Crystal & Space group & System & Theory & Remark & Result \\
\hline
Ru(0001) with 4.0 F per nm² on its terrace & - & etch step *RuF5 + *F → RuF6(g) (the Ru is an adatom, and takes F from the terrace), 1.01 nm² cell & rev-vdW-DF2//r2SCAN+rVV10 & not checked against measurements; the open-shell product is less sure & reaction energy to the separated products 5.47 eV; desorption energy of the gas-phase product from its most stable adsorbed configuration found 4.22 eV \\
amorphous In-Ga-Zn oxide (In:Ga:Zn = 2:1:2) & - & O atom (neighbours Zn at 1.97 Å (which has 3 O), Zn at 2.00 Å (4 O), Zn at 2.00 Å (5 O), In at 2.29 Å (5 O); 2.99 Å from the defect) at an O vacancy holding one H (charge +1; as H on metal; the missing O was bonded to 1 In, 1 Ga and 1 Zn; nearest metals Ga at 1.8 Å, Zn at 1.9 Å, In at 2.2 Å, In at 3.5 Å and Ga at 3.5 Å) & r²SCAN & such values missed their lab check; a learned potential made the glass & oxygen-17 quadrupolar coupling C_Q -3.37 MHz; EFG tensor asymmetry 0.63 \\
Hf3≡O• dangling bond near the a-HfO2/1L MoS2 interface & - & 1.8 Å into the amorphous HfO2 from interface 1, total charge 0, reaction: O-H + H′2 → O-H′ + HH′ & r2SCAN+rVV10 & one path at one site in one model; only H's modes are counted; not checked against measurements & ZPE correction to the forward barrier (H) 0.042 eV; zero-point vibrational energy (ZPVE) correction to the forward barrier height, deuterium case 0.030 eV; zero-point vibrational energy correction to the reverse activation barrier, ordinary hydrogen (¹H) 0.038 eV; ZPE correction to the reverse activation energy (D) 0.027 eV; change in reaction energy due to zero-point energy, for hydrogen 0.004 eV; ZPE correction to the reaction energy (D) 0.003 eV \\
aqueous cleavage of the In-O bond of In(OH)2(H2O)-OSn(OH)3 (a cluster model of an oxide of In, Ga, Zn or Sn, such as IGZO or ITO) by acid hydrolysis with H3O⁺ & - & hydrolysis in 1 M etchant with 3 extra explicit solvent waters & ωB97M-V/SMD//B3LYP-D4 & this method missed its lab check; includes the metal's uptake of water; the metal may hold too few waters; forms with a further bridge, which can be much lower, were left out & E_el(reactant complex) − E_el(separated reactants) -201.2 kJ mol⁻¹; ΔE_elec(TS, In–O cleavage) vs. separated reactants -162.8 kJ mol⁻¹; electronic energy of the product complex relative to the isolated reactants -166.1 kJ mol⁻¹ \\
the gas-phase dissociative electron attachment e⁻ + Ir(Me-amd)(CO)2 → Ir(CO)2⁻ + Me-amd & - & Me-amd: N,N'-dimethylacetamidinato & B2GP-PLYP-D3(BJ)//ωB97X-D3(BJ) & not checked against measurements & thermodynamic energy threshold E_thr at 0 K 2.30 eV \\
isolated neutral Lu–Os atom pair & - & collision: head-on, energy: CM frame, electronic state: lowest found & scalar-relativistic LDA & not checked against measurements & distance of closest approach at 300 eV 0.970 Å; distance of closest approach at 1000 eV 0.752 Å; distance of closest approach at 3000 eV 0.575 Å \\
EI fragmentation pathway AsCl + e⁻ → As⁺ + Cl + 2e⁻ (gas phase) & - & - & r2SCAN-D4//ωB97X-D3(BJ) & not checked against measurements; an atom's spin-orbit lowering may be too small & thermodynamic energy threshold E_thr at 0 K 13.26 eV \\
N-for-O substitution in amorphous Ga-Zn oxide with 1 Ga to every 5 Zn & - & O site, d(O–Ga) = 1.82, 1.84 Å and d(O–Zn) = 1.98 Å in the pristine structure, E_F = E_CBM, chemical potentials from ½N2 and ½O2 & HSE06 (relaxed in HSE06) & a learned potential made the glass; not checked against measurements, and a related check on crystals missed; one site in one model & energy of formation for charge state +1 7.08 eV; energy of formation for charge state 0 4.73 eV; energy of formation for charge state -1 3.46 eV \\
the reaction HBr* → Br* + H* on Al-terminated Al3Ta(110) & - & - & r2SCAN+rVV10//rev-vdW-DF2 & not checked against measurements & reaction energy relative to isolated adsorbed species, without coadsorbate interactions -1.42 eV \\
fluorinated monoclinic HfO2(-111), with 18.3 F per nm² & - & surface Hf atom (bonded to 4 F and O, and to C of the adsorbate; 0.2 Å below the adsorbate-free surface's top heavy atom) beside reacted InMe3 (split into C2H6In (on F) and CH3 (on Hf)), coverage 0.76 per nm² & r2SCAN ΔSCF on r2SCAN+rVV10 geometries & its lab check passed, but had no case like this; the surface is metastable, as it has a lower form; its calibration, in a metal, may not carry over; other products may be lower; less sure for a transition metal in a compound & Hf 4f7/2 XPS binding energy referred to the vacuum level of the surface before adsorption and calibrated to a single measured peak 24.39 eV \\
electron-impact cracking of TiH2F gas to TiHF⁺ + H + 2e⁻ & - & - & PBE0-D3(BJ)//ωB97X-D3(BJ) & not checked against measurements & thermodynamic energy threshold E_thr at 0 K 10.20 eV \\
Si(CF3)Cl3⁻(g) → Si(CF3)Cl2⁻(g) + Cl(g) & - & - & ωB97M-V//ωB97X-D3(BJ) & not checked against measurements & ΔE_diss(0 K) 2.50 eV \\
a-SiO2 & - & one HF molecule & PBE0-D3(BJ) on r2SCAN+rVV10 geometries & not checked against measurements; a learned potential made the glass; in some cells a lower path may be missing, or one of the path's saddles is unconfirmed, so the barrier may be too low & median percolation barrier for permeation through 5 glass cells, each measured from the free gas 0.12 eV; median migration energy E_m of 5 model cells (deepest site to the peak of the lowest-barrier path across the glass) 0.51 eV \\
bare amorphous InGaZnO4 & - & Cl atom (bonded to Ga of the surface) of reacted BCl3 (split into BCl2 (on O and Zn) and Cl (on Ga)), coverage 0.86 per nm² & r2SCAN+rVV10 & one small patch, and a learned potential made the glass; other products may be lower & r(Cl_ads–Ga_surf) 2.13 Å; height relative to the topmost heavy atom of the surface before adsorption -0.1 Å \\
pristine Mo(110) & - & reaction Et2S → C2H5S* + C2H5* (Et2S = diethyl sulfide), supercell area 1.12 nm², p_gas = 10 Pa & transition-state theory on rev-vdW-DF2//r2SCAN+rVV10 & this method missed its lab check on sticking probabilities; with estimated vibrations & lg(k/s⁻¹) for the reaction starting from the adsorbed state, 250 °C 6.5 \\
beta-silicon nitride & - & interstitial Ta atom, ground-state structure at each charge state q & DD-r2SCAN & the supercell may bias an open shell's anisotropy; not checked against measurements & dE_f/dε_∥ ((001) biaxial strain, tension positive, charge state +1, E_F = E_VBM) -52 meV/%; lowest slope of formation energy vs. tensile strain among defect orientations, uniaxial stress along [100], charge +1, Fermi level at the valence band maximum -66 meV/%; upper limit over orientations of the formation energy vs. tensile strain slope, uniaxial stress along [100], charge +1, Fermi energy at the valence band edge 16 meV/% \\
freestanding rutile-type SnO2 (P42/mnm) nanosheet with (110) faces and a thickness of 4 cation layers & - & 2×1 in-plane cell, uptake of 1 NH3 per face per 43 Å² & one-shot HSE06 on r2SCAN+rVV10 orbitals and geometries & not checked against measurements; sensitive to the arrangement of H; a one-shot gap may be too wide; the k-mesh can miss a band edge & E_vac − E_CBM(bulk) averaged over both faces 4.34 eV \\
a 4-atom Mo cluster on monolayer 1T-PtSe2 & - & lowest form found, unreacted with the surface & rev-vdW-DF2 & the same calculation in r2SCAN+rVV10 missed its lab check; rests on an intact structure that is metastable against reacting with the surface; the flat form isn't level & −E_form per atom of the adsorbed cluster, relative to isolated adatoms (positive = stable) 1.61 eV; energy cost of splitting off one atom as an isolated adatom 2.01 eV; excess energy per atom relative to the bulk metal 2.83 eV; average binding energy per atom of the supported cluster, free-atom reference (positive = bound) 3.93 eV; dissociation energy into adsorbed 2-atom and 2-atom clusters 2.71 eV \\
an extra Ru atom in hydrogenated amorphous silicon carbonitride (SiCN:H) with 21% H & - & charge +2, Fermi level at mid-gap, mean over cells' lowest sites & DD-PBE0 on r2SCAN geometries & not checked against measurements; the glass is a bond-switching model; charge or spin leaves the guest in some cells; the guest binds to a flaw of the glass in some cells; the glass settled further in some cells; this method may prefer other sites & solution energy referenced to the isolated Ru atom -2.53 eV \\
amorphous In2O3 & - & O atom (bonded to 4 In at 2.11 to 2.36 Å), pristine, quenched model 2 & LAK on r2SCAN geometries & such values missed their lab check; a learned potential made the glass & oxygen-17 quadrupolar coupling C_Q 3.61 MHz \\
Al(CH3CH(CH3)O)(CH3)* on Al-terminated Al3Ti(110) & - & - & rev-vdW-DF2 & - & shortest Al-Ti distance (adsorbate Al, surface Ti) 2.72 Å; shortest aluminum-aluminum bond from adsorbate to surface 2.82 Å; shortest O-Al distance (adsorbate O, surface Al) 1.88 Å; intra-adsorbate Al–C bond length 1.98 Å; intra-adsorbate C–C bond length 1.52 Å; intra-adsorbate Al–O bond length 1.88 Å \\
tetragonal WSi2 (tungsten disilicide) & I4/mmm & selenium on the silicon sublattice at the (110) stacking fault, R = 1/4[1-11] & r²SCAN & not checked against measurements & segregation energy at the site closest to the fault plane (negative = bound) 0.455 eV; E_seg at the most stable site near the fault, negative for binding 0.056 eV \\
polar orthorhombic (Pca21) HfO2 with 12.5% Ce on the cation sites, the dopants filling adjacent cation planes in turn, normal to the a axis & - & stress-free Hf28Ce4O64 supercell, uniform ferroelectric switching through the tetragonal phase & r2SCAN+rVV10 & the tetragonal structure is no minimum here, so the path may pass by others & volume per cation site at the transition state 34.03 Å^3; theoretical electronic band gap (at the transition state) 2.50 eV \\
reaction IrO(EtCp)* → IrO* + (EtCp)* on Ir(211) & - & - & RPBE//rev-vdW-DF2 & this method puts whole depositions too far uphill & reaction energy relative to isolated adsorbed species, without coadsorbate interactions -1.23 eV \\
the reaction AlCl* → Al* + Cl* on Rh(211) & - & - & harmonic transition-state theory on optB88-vdW//rev-vdW-DF2 & the same calculation in rev-vdW-DF2 missed its lab check on barriers & log10 of the forward rate coefficient in s⁻¹ at 200 °C 7.5; log10 of the forward rate coefficient in s⁻¹ at 300 °C 8.3; log10 of the forward rate coefficient in s⁻¹ at 400 °C 8.9; common logarithm of the rate constant of the back reaction in s⁻¹ per site, at 300 °C and unit coverages 8.6; log10 of the reactive sticking probability at 300 °C 0.0 \\
gaseous Cu(acac)(OH2) & - & name: (acetylacetonato)(aqua)copper & ωB97M-V without VV10//ωB97X-D3(BJ) & - & molecular dipole moment 2.41 D \\
CH3Cl* on Ni/Si-terminated NiSi(111) & - & - & rev-vdW-DF2 & - & ΔZPVE on adsorption 0.02 eV; Bader charge on the adsorbate (net) 0.02 e; work-function difference between the surface with and without the adsorbate, one adsorbate per 1.16 nm² -0.54 eV; ω_max of the adsorbate (harmonic) 3084 cm⁻¹ \\
amorphous InGaZnO_x (In/Ga/Zn molar ratio 1/2/1) & - & O atom (of a hydroxyl; neighbours Ga at 1.85 Å (which has 4 O), In at 2.13 Å (5 O); H at 0.999 Å; 1.0 Å from the defect) at interstitial H (charge -1; as a hydroxyl; nearest metals Ga at 2.5 Å, Ga at 2.6 Å, Ga at 2.6 Å, In at 2.7 Å and Ga at 3.4 Å) & r2SCAN ΔSCF & a learned potential made the glass; metals trap two of the electrons, and in HSE06 such forms are almost never as stable as charge +1; includes a lasting rearrangement of the glass; without the cell's charged background, about 0.2 eV higher per unit of positive charge & O 1s binding energy relative to the average for oxygen in the defect-free film 1.06 eV \\
gas-phase dissociation Ta(NtBu)H⁻ → TaH⁻ + NtBu & - & - & ωB97M-V//ωB97X-D3(BJ) & not checked against measurements & ΔE_diss(0 K) 6.09 eV \\
wurtzite AlN with Ca on 8.33% of the cation sites and Si on 8.33% of the cation sites & - & (0001) film at -1% biaxial strain, one quasi-random Al40Ca4Si4N48 cell & GGA-PBEsol & not checked against measurements & lattice parameter a 3.117 Å; c-axis lattice constant 5.075 Å \\
the gas-phase reaction Al(CH3CH(CH3)O)(CH3)2 + Si(OH)2(OSiH3)2 → Al(OSi(OH)(OSiH3)2)(CH3CH(CH3)O)(CH3) + CH4 & - & second reactant: a molecular model of a geminal silanol; surface modeled: silica & transition-state theory with Eckart tunneling on PBE0-D3(BJ)//ωB97X-D3(BJ) & not checked against measurements; overstated, as the saddle lies below the reactants & decadic logarithm of the reaction rate constant in cm³ per molecule per second at 100 °C in the high-pressure limit -11.9; decadic logarithm of the reaction rate constant in cm³ per molecule per second at 200 °C in the high-pressure limit -13.3; decadic logarithm of the reaction rate constant in cm³ per molecule per second at 300 °C in the high-pressure limit -14.1; decadic logarithm of the reaction rate constant in cm³ per molecule per second at 400 °C in the high-pressure limit -14.7 \\
amorphous oxide of In and Ga in the atomic ratio 1:5 & - & O atom (neighbours Ga at 1.83 Å (which has 4 O), Ga at 1.90 Å (4 O), Ga at 2.01 Å (4 O); 2.27 Å from the defect) at an O vacancy holding one H (charge +1; as H on metal; the missing O was bonded to 3 Ga; nearest metals Ga at 1.8 Å, Ga at 1.8 Å, Ga at 2.2 Å, Ga at 3.5 Å and Ga at 3.9 Å) & LAK ΔSCF on r2SCAN geometries & not checked against measurements; a learned potential made the glass; without the cell's charged background, about 0.2 eV higher per unit of positive charge & O 1s binding energy relative to the average for oxygen in the defect-free film 0.43 eV \\